{"formula": "K2O5Rb2Sb2", "sg": "Cm, no. 8", "xc": "r2SCAN", "calculated bandgap energy [eV]": 3.44}